Simulation summary

- bare W(110) slab, surface W atom (bonded to 10 W, and to O of the adsorbate; level with the adsorbate-free surface's top heavy atom; one of 2 alike) beside intact adsorbed acetone, areal coverage of 0.88 per square nanometer: r²SCAN ΔSCF on r²SCAN+rVV10 geometries (remark: its lab check passed, but had no case like this) Fermi-referenced W 4f7/2 XPS binding energy calibrated to a single measured peak 31.33 eV, binding energy offset of the tungsten 4f7/2 photoemission peak from the substrate's own peak -0.06 eV, initial-state term of ΔE_B(W 4f7/2) relative to the substrate line 0.09 eV, final-state term of ΔE_B(W 4f7/2) relative to the substrate peak -0.15 eV